Simulation summary

Y5Ni19 [R-3m] by r2SCAN meta-GGA → heat of formation -0.3 eV atom⁻¹
InCr4Se8 [F-43m] by r2SCAN meta-GGA → heat of formation -0.8 eV atom⁻¹
CsAtF2 [R-3m] by r2SCAN meta-GGA → heat of formation -2.0 eV atom⁻¹
In5Np2Cl12 [C2/m] by r2SCAN+U → heat of formation -1.6 eV atom⁻¹
RbAgSe3 [C2/c] by r2SCAN+rVV10 → heat of formation -0.5 eV atom⁻¹
Pd12ZnBi3 [P4/mmm] by r2SCAN meta-GGA → heat of formation -0.3 eV atom⁻¹
Rb3Nd2DySe6 [C2/m] by r2SCAN+rVV10 → heat of formation -2.0 eV atom⁻¹
MgMn2S4 [I4_1/amd] by r2SCAN meta-GGA → heat of formation -1.1 eV atom⁻¹
Na4Pa3NbN8 [R-3m] by r2SCAN meta-GGA → heat of formation -1.3 eV atom⁻¹
LuAg4 [I4/m] by r2SCAN meta-GGA → heat of formation -0.2 eV atom⁻¹
Pd7InTe2 [I4/mmm] by r2SCAN meta-GGA → heat of formation -0.4 eV atom⁻¹
YPd2Sn [Fm-3m] by r2SCAN meta-GGA → heat of formation -0.9 eV atom⁻¹
CaYbH2Cl2 [P4mm] by r2SCAN meta-GGA → heat of formation -1.7 eV atom⁻¹
Pd2MnAl [P4/mmm] by r2SCAN meta-GGA → heat of formation -0.7 eV atom⁻¹
Ba2MgPt4Sn3 [P-4m2] by r2SCAN meta-GGA → heat of formation -0.9 eV atom⁻¹
Pd3Pt4In [I4/mmm] by r2SCAN meta-GGA → heat of formation -0.2 eV atom⁻¹
YbCmTe3 [Cmcm] by r2SCAN+rVV10 → heat of formation -1.5 eV atom⁻¹
double perovskite La2MgTiO6 by r2SCAN meta-GGA → heat of formation -3.6 eV atom⁻¹
CoGaAl [Pnma] by r2SCAN meta-GGA → heat of formation -0.3 eV atom⁻¹
Y3TeBr7 [Cm] by r2SCAN+rVV10 → heat of formation -2.0 eV atom⁻¹
TiCu6Be6 [Immm] by r2SCAN meta-GGA → heat of formation -0.1 eV atom⁻¹
SrYbH2Cl2 [P4mm] by r2SCAN meta-GGA → heat of formation -1.7 eV atom⁻¹
La4NiRh3 [Pmm2] by r2SCAN meta-GGA → heat of formation -0.7 eV atom⁻¹
C14H30CuN8O2S2 [P-1] by r2SCAN+rVV10 → heat of formation -0.2 eV atom⁻¹